## (11$\bar{2}$0) Cd$_2$SSe surface (R$\bar{3}$m), t$_{film}$ = 6.0 Å
PBE results
work function: 5.03 eV

## (110) NiCoSi$_4$ surface (C2/m), t$_{film}$ = 10.8 Å
PBE+rVV10L results
work function: 5.06 eV